Ga5PAs4 in R3m by HSE03 -> computed lowest direct bandgap 1.393 eV; vs measured: GaP0.2As0.8 (alloy, F-43m): band gap = 1.67 eV (polycrystal, 1e+17 carriers per cm³, 300 K, direct, electroreflectance)
orthorhombic CdSSe4 in Pmn21, -0.8% [100] uniaxial strain by PBE+D3(BJ) -> computed lowest direct bandgap 0.579 eV
trigonal ordered WSe0.5Te1.5 in P3m1, +2.4% [11-20] uniaxial strain by PBE -> computed lowest direct bandgap 0.762 eV
K2Y2S3O in Pm by PBE0@PBE -> computed lowest direct bandgap 4.155 eV
rhombohedral ordered CsCl0.5I0.5 in R-3m by PBE -> computed lowest direct bandgap 4.253 eV
Sn2Ge3SiN8 in C2/m by HSE06@PBE -> computed lowest direct bandgap 2.116 eV
monoclinic ordered Cd0.5Zn0.5O in Cm, initial structure: Cm (No. 8), variant 1 by WC (remark: doubtful: the gap is so narrow that the bands may be crossed or inverted) -> computed lowest direct bandgap 0.093 eV
orthorhombic Cs2PbS3 in Cmcm by HSE06 -> computed lowest direct bandgap 1.296 eV
hexagonal ordered In0.5Ga0.5S0.5Se0.5 in P-6m2, biaxially strained by +0.75% in the (0001) plane by HSE06@PBE -> computed lowest direct bandgap 1.122 eV
monoclinic Y2GeHfO7 in Cm by HSE03 -> computed lowest direct bandgap 5.672 eV
rhombohedral Al7P2As5 in R3m, biaxially strained by -0.5% in the (0001) plane by PBE -> computed lowest direct bandgap 1.995 eV
BaSrZr2O6 in Pmm2 by r²SCAN0 -> computed lowest direct bandgap 6.318 eV